Computed values

[DFT-r2SCAN] GdNi2Ga in Pnma, #62 (remark: the magnetic order is undecided): net magnetic moment μ = 1.80 μB per atom
[HSEsol] Cs7RbHg4Ge4Te16 in F222, #22: net magnetic moment μ = 0.00 μB per atom
[r²SCAN+U+rVV10] Ti8O13 in R-3, #148: net magnetic moment μ = 0.00 μB per atom
[DFT-r2SCAN] layered perovskite distrontium ruthenate in I4/mmm, #139 (remark: the magnetic order is undecided): net magnetic moment μ = 0.29 μB per atom
[DFT-HSE06] PbMo2O5(SeO3)2 in P-1, #2: net magnetic moment μ = 0.00 μB per atom
[DFT-r2SCAN] MgPdIn4 in I4/mcm: net magnetic moment μ = 0.00 μB per atom
[r²SCAN+rVV10] Sc2GaTe in R-3m, #166: net magnetic moment μ = 0.00 μB per atom
[DFT-r2SCAN] Y4P3Se in I4/mmm, #139: net magnetic moment μ = 0.00 μB per atom